DFT results

Migration of the Au interstitial in wurtzite beryllia (path: the lowest for long-range travel within one plane, charge +1) was studied in DFT (PBEsol) (remark: a rival form or path lies close; not checked against measurements), where its migration volume ΔV_m = ∂E_m/∂P equals 2.1 Å³, its ∂E_m/∂ε_biax in the (001) plane, tensile strain positive equals 70 meV/%, its min. dE_m/dε over orientations (uniaxial stress ∥ [100], tensile ε > 0) equals -12 meV/% and its highest change in migration barrier per unit tensile strain over all orientations, uniaxial stress along [100] equals 76 meV/%.
Within DFT (r2SCAN), migration of the N interstitial in theta-aluminium oxide (path: the lowest for long-range travel along one line, charge -3) (remark: a rival form or path lies close; not checked against measurements) is found to have a migration volume ΔV_m = ∂E_m/∂P of -4.4 Å³, a ∂E_m/∂ε_biax in the (001) plane, tensile strain positive of 116 meV/% and a change in migration barrier per unit tensile strain, uniaxial stress along [100] of 146 meV/%.
Within DFT (r2SCAN), migration of the Fe interstitial in bixbyite yttrium(III) oxide (path: the lowest for long-range travel, charge 0) (remark: a rival form or path lies close; not checked against measurements) is found to have a migration volume ΔV_m = ∂E_m/∂P of 2.3 Å³.
Migration of the Ru interstitial in rhombohedral perovskite lanthanum aluminum oxide (path: the lowest for long-range travel, charge +1) was studied in DFT (r2SCAN) (remark: rough, as the host's stress is far from linear; a rival form or path lies close; an unconfirmed saddle; depends on the cell's size; not checked against measurements), where its migration volume ΔV_m = ∂E_m/∂P equals 4.8 Å³.